Calculated properties

* TiNbSi2As2 (P4mm), neutral As vacancy defect (VAs) (next to 4 As, 4 Nb and 1 Ti), 24-atom simulation cell, with respect to the elemental phases: PBEsol+SOC defect formation energy 3.2 eV
* Pt5Al (C2/m), (100) surface, 11.5 Å film: EAM (force field) surface energy 2.4 J/m²
* In5GaAsSb5 (P3m1), substitutional Se impurity at the As site (SeAs), 1 in every 4 substituted: PBEsol theoretical gap between filled and empty levels 0.000 eV
* AgIn5, (010) thin film, about 13 Å thick, with cadmium in place of the outermost indium: HSE06 (remark: doubtful) density of states within about 0.2 eV of the Fermi level 0.356 states/eV per atom